Q: What does DFT (r2SCAN) give for cubic FeO$_{3}$Sr (+1.5% biaxial strain in the (110) plane)?
A: The density of states within about 0.2 eV of the Fermi level is 0.150 states/eV per atom, the spin polarisation near the Fermi level is 28.20 %, the largest spin moment on one atom is 3.336 μB, the energy relative to the unstrained cell is 5.107 meV/atom and the mean in-plane stress, positive in tension is 4.828 GPa.
As measured, unstrained FeO3Sr (cubic perovskite, Pm-3m) has an ordered moment of 2.7 μB (for Fe, 77 K, stoichiometric, helical order).

Task: estimate the DFT (LDA) result for Cu$_{3}$Hf$_{2}$Pd in No. 99.
Answer: density of states within about 0.2 eV of the Fermi level 0.456 states/eV per atom

Q: What does DFT (r2SCAN) give for CuNiScZn in No. 216?
A: The density of states within about 0.2 eV of the Fermi level is 0.543 states/eV per atom, the mean Fermi velocity is 5.558 10⁵ m/s, the Drude plasma energy (mean over directions) is 5.864 eV and the resistivity times mean free path, ρλ (mean over directions) is 8.567 10⁻¹⁶ Ω m².

Q: What does AM05 give for eta-AuSn$_{4}$ in No. 68 (+1.6% biaxial strain in the (010) plane)?
A: The density of states within about 0.2 eV of the Fermi level is 0.438 states/eV per atom, the energy relative to the unstrained cell is 3.304 meV/atom and the mean in-plane stress, positive in tension is 1.155 GPa.

Q: What does optPBE-vdW give for CuPtSn$_{2}$Sr in No. 119?
A: The density of states within about 0.2 eV of the Fermi level is 0.486 states/eV per atom.

Q: What does HSE12s give for CaCu in No. 221?
A: The density of states within about 0.2 eV of the Fermi level is 0.743 states/eV per atom and the mean Fermi velocity is 6.327 10⁵ m/s.

Q: What does DFT (LDA) give for AgAu$_{2}$Y in No. 139?
A: The density of states within about 0.2 eV of the Fermi level is 0.495 states/eV per atom and the mean Fermi velocity is 7.366 10⁵ m/s.

Q: What does optB88-vdW give for AlCZr$_{2}$ in No. 160?
A: The density of states within about 0.2 eV of the Fermi level is 0.375 states/eV per atom and the mean Fermi velocity is 4.410 10⁵ m/s.

Q: What does r²SCAN+SOC give for TeTi$_{5}$ in No. 12 (on the lattice of Zr5Te)?
A: The density of states within about 0.2 eV of the Fermi level is 1.351 states/eV per atom.

Task: estimate the r²SCAN-L result for Cu$_{5}$Ge in No. 155 (+1.6% biaxial strain in the (0001) plane).
Answer: density of states within about 0.2 eV of the Fermi level 0.306 states/eV per atom, energy relative to the unstrained cell 4.935 meV/atom and mean in-plane stress, positive in tension 3.417 GPa

Task: estimate the DFT (r2SCAN) result for fcc Ca (+1.5% uniaxial strain along [111]).
Answer: density of states within about 0.2 eV of the Fermi level 1.162 states/eV per atom, mean Fermi velocity 4.552 10⁵ m/s, Drude plasma energy (mean over directions) 4.656 eV, Drude plasma energy (in the basal plane) 4.710 eV, Drude plasma energy (along c) 4.547 eV and resistivity times mean free path, ρλ (mean over directions) 12.98 10⁻¹⁶ Ω m²

Task: estimate the hybrid DFT (HSE06) result for PtTi in No. 63.
Answer: density of states within about 0.2 eV of the Fermi level 0.450 states/eV per atom and mean Fermi velocity 2.822 10⁵ m/s

Q: What does AM05 give for MoSi$_{2}$Ti in No. 71?
A: The density of states within about 0.2 eV of the Fermi level is 0.586 states/eV per atom and the mean Fermi velocity is 5.022 10⁵ m/s.

Task: estimate the HISS result for CGe$_{3}$Si$_{2}$Sn$_{2}$ in No. 25.
Answer: density of states within about 0.2 eV of the Fermi level 0.024 states/eV per atom

Q: What does LDA (VWN) give for C$_{2}$Hf$_{3}$N in No. 164?
A: The density of states within about 0.2 eV of the Fermi level is 0.162 states/eV per atom.

Task: estimate the DFT-PBEsol result for AgCoCuTi in No. 216.
Answer: density of states within about 0.2 eV of the Fermi level 0.762 states/eV per atom, mean Fermi velocity 3.208 10⁵ m/s, spin polarisation near the Fermi level 9.80 % and largest spin moment on one atom 0.770 μB

Q: What does DFT (LDA) give for N$_{2}$TeZr$_{2}$ in No. 194 (+2% biaxial strain in the (0001) plane, other dimensions held)?
A: The density of states within about 0.2 eV of the Fermi level is 0.121 states/eV per atom.

Task: estimate the hybrid DFT (HSE06) result for NbPt$_{3}$ in No. 221.
Answer: density of states within about 0.2 eV of the Fermi level 0.937 states/eV per atom and mean Fermi velocity 4.249 10⁵ m/s

Task: estimate the DFT (LDA) result for STe$_{2}$Zr in No. 11 (on the lattice of TiTe2S).
Answer: density of states within about 0.2 eV of the Fermi level 0.210 states/eV per atom

Task: estimate the DFT-PBEsol result for α-Sn (-1% biaxial strain in the (110) plane).
Answer: density of states within about 0.2 eV of the Fermi level 0.067 states/eV per atom, energy relative to the unstrained cell 1.601 meV/atom and mean in-plane stress, positive in tension -0.776 GPa

Q: What does HSE12s+SOC give for CTa$_{2}$Zr in No. 194 (on the lattice of ZrW2C)?
A: The density of states within about 0.2 eV of the Fermi level is 0.688 states/eV per atom.

Q: What does WC give for YC2 in P6/mmm (on the lattice of YB2)?
A: The density of states within about 0.2 eV of the Fermi level is 0.451 states/eV per atom and the mean Fermi velocity is 6.621 10⁵ m/s.

Q: What does r²SCAN-L give for Cu3Au-type InPt$_{3}$ (+1.6% biaxial strain in the (111) plane, other dimensions held)?
A: The density of states within about 0.2 eV of the Fermi level is 0.821 states/eV per atom, the mean Fermi velocity is 3.772 10⁵ m/s, the energy relative to the unstrained cell is 10.44 meV/atom and the mean in-plane stress, positive in tension is 6.187 GPa.

Q: What does PBEsol+SOC give for Ge$_{2}$Sc in No. 63?
A: The density of states within about 0.2 eV of the Fermi level is 0.413 states/eV per atom.